Task: estimate the r2SCAN result for Ta₃Mo in #225.
Answer: total magnetic moment per atom 0.0 μ_B/atom

Q: What does r2SCAN give for Pd2Ga2Al in P-3m1?
A: The total magnetic moment per atom is 0.0 μ_B/atom.

Task: estimate the r2SCAN result for Pt₄Cu₃Au₁₂ in #146.
Answer: total magnetic moment per atom 0.0 μ_B/atom

Task: estimate the HSEsol result for Hg3TeS2 in Cc.
Answer: total magnetic moment per atom 0.0 μ_B/atom

Task: estimate the r2SCAN0 result for BaCa₇Te₈F₄₈ in #107.
Answer: total magnetic moment per atom 0.0 μ_B/atom

Task: estimate the r2SCAN+rVV10 result for Ti₃Al₂N₂ in #166 (remark: the magnetic order is undecided).
Answer: total magnetic moment per atom 0.1 μ_B/atom

Task: estimate the r2SCAN+rVV10 result for Cs5Ba4Ca10Sn5As4 in P4mm (remark: the magnetic order is undecided).
Answer: total magnetic moment per atom 0.0 μ_B/atom

Task: estimate the r2SCAN result for Pt5GeSb in P4/mmm.
Answer: total magnetic moment per atom 0.0 μ_B/atom